r2SCAN predicts that FePt12Al3 [P4/mmm] has a volume of 14.7 Å³/atom.

r2SCAN predicts that Zn6Au2Pd [C2/m, monoclinic] has a stiffness coefficient c11 of 193 GPa, a stiffness coefficient c12 of 107 GPa, a stiffness coefficient c13 of 82.3 GPa, a stiffness coefficient c22 of 151 GPa, a stiffness coefficient c23 of 135 GPa and a stiffness coefficient c33 of 162 GPa.